Calculated properties

The (010) face of monoclinic LiSbS [P21/m] (10.9 Å thick film) was studied in PBEsol (remark: doubtful: the cells may differ in a second way, such as a distortion that only some of them made, so their differences needn't come from the stated change), where its surface energy γ equals 0.52 J m-2. Within r2SCAN, the (10-10) face of trigonal KRhSe2 [P-3m1] (9.9 Å thick film) is found to have a surface energy γ of 0.52 J m-2. Within r2SCAN, the (100) surface of Mg5La2Sc [I4/mmm] (5.0 Å film) (remark: doubtful: the cells may differ in a second way, such as a distortion that only some of them made, so their differences needn't come from the stated change) is found to have a surface energy γ of 0.84 J m-2. Within HSE06, the (100) face of tetragonal BaIr2GaSn [P4/nmm] (8.9 Å thick film) (remark: doubtful: it includes the strain energy of another functional's geometry) is found to have a surface energy γ of 1.00 J m-2. The (001) face of tetragonal HfFe4Ge6 [I-42m] (13.0 Å thick film) was studied in r2SCAN, where its surface energy γ equals 2.00 J m-2. The (110) surface of MgPtAgGa [F-43m] (11.1 Å film) was studied in PBEsol, where its surface energy γ equals 1.00 J m-2. Within HSE06, the (100) face of tetragonal Co3Ga [I4/mmm] (5.4 Å thick film) (remark: doubtful: it includes the strain energy of another functional's geometry) is found to have a surface energy γ of 1.50 J m-2. The (010) face of orthorhombic IrGaGe2 [Cmcm] (12.8 Å thick film) was studied in r2SCAN+SOC, where its surface energy γ equals 0.90 J m-2. Within r2SCAN, the (110) face of tetragonal Sc2RuSn [P4/mmm] (4.5 Å thick film) is found to have a surface energy γ of 1.35 J m-2. The (100) face of tetragonal MgLa2SiO6 [I4/m] (10.7 Å thick film) was studied in PBEsol+D3(BJ) (remark: doubtful: it includes the strain energy of another functional's geometry), where its surface energy γ equals 1.78 J m-2. Within PBEsol, the (110) surface of TiIr4Al5 [P4/mmm] (8.3 Å film) is found to have a surface energy γ of 2.18 J m-2. Within vdW-DF3-opt2, the (110) face of orthorhombic Sr2PdNiAs4 [Amm2] (7.8 Å thick film) (remark: doubtful: it includes the strain energy of another functional's geometry) is found to have a surface energy γ of 0.91 J m-2. Within r2SCAN, the (100) surface of CdZn4O5 [I-4] (3.7 Å film) is found to have a surface energy γ of 1.85 J m-2. The (001) face of orthorhombic Ni8InSn2 [Immm] (10.9 Å thick film) was studied in PET-OMat-S (machine-learned potential), where its surface energy γ equals 1.75 J m-2. Within rigid-ion Morse (force field), the (010) surface of Li2ZrO3 [Cmmm] (4.7 Å film) is found to have a surface energy γ of 0.73 J m-2. The (110) face of monoclinic NaPSe3 [C2/m] (12.0 Å thick film) was studied in revTPSS (remark: doubtful: it includes the strain energy of another functional's geometry), where its surface energy γ equals 0.09 J m-2. Within r2SCAN, the (010) face of monoclinic CdHgZnSe3 [Cm] (10.5 Å thick film) is found to have a surface energy γ of 0.30 J m-2. Within r2SCAN+D3(BJ)+SOC, the (100) face of monoclinic SrCu3Ge2 [C2/m] (21.3 Å thick film) (remark: doubtful: it includes the strain energy of another functional's geometry) is found to have a surface energy γ of 1.34 J m-2. The (100) face of tetragonal BaInAlTe4 [P4/nbm] (12.8 Å thick film) was studied in r2SCAN, where its surface energy γ equals 0.21 J m-2. The (110) face of cubic RhPtNiGa [F-43m] (8.4 Å thick film) was studied in N12 (remark: doubtful: it includes the strain energy of another functional's geometry), where its surface energy γ equals 1.78 J m-2. Within PBEsol, the (010) face of monoclinic VMo4 [C2/m] (8.7 Å thick film) is found to have a surface energy γ of 3.14 J m-2. Within r2SCAN, the (100) surface of Sc2NiIn2Sn4 [Cmmm] (8.5 Å film) is found to have a surface energy γ of 0.94 J m-2. The (100) face of tetragonal KLiCrO4 [I-4] (8.3 Å thick film) was studied in r2SCAN, where its surface energy γ equals 0.26 J m-2. Within optB86b-vdW, the (10-10) surface of PbSe [P63/mmc] (14.6 Å film) (remark: doubtful: it includes the strain energy of another functional's geometry) is found to have a surface energy γ of 0.47 J m-2. The (110) face of tetragonal NiCu2Zn3 [P4/mmm] (5.6 Å thick film) was studied in r2SCAN, where its surface energy γ equals 1.54 J m-2. The (101) face of tetragonal TaV4Mo5 [P4/mmm] (9.0 Å thick film) was studied in r2SCAN, where its surface energy γ equals 3.13 J m-2. The (11-20) face of trigonal PtNi3Al6 [P3m1] (4.1 Å thick film) was studied in HSE06 (remark: doubtful: it includes the strain energy of another functional's geometry), where its surface energy γ equals 1.77 J m-2. Within PET-OMat-S (machine-learned potential), the (001) face of tetragonal MgCo4Ge6 [I-42m] (12.9 Å thick film) is found to have a surface energy γ of 1.25 J m-2. The (010) face of orthorhombic LuPtAl [Pnma] (8.7 Å thick film) was studied in r2SCAN, where its surface energy γ equals 1.68 J m-2. The (11-20) surface of RuNi2Cu2 [R-3m] (6.4 Å film) was studied in PBEsol+SOC, where its surface energy γ equals 2.45 J m-2. The (100) face of tetragonal Ni7Ge2Si [I4/mmm] (7.2 Å thick film) was studied in N12 (remark: doubtful: it includes the strain energy of another functional's geometry), where its surface energy γ equals 1.47 J m-2. The (010) surface of NaGaO2 [Pna21] (7.2 Å film) was studied in PBEsol, where its surface energy γ equals 1.13 J m-2.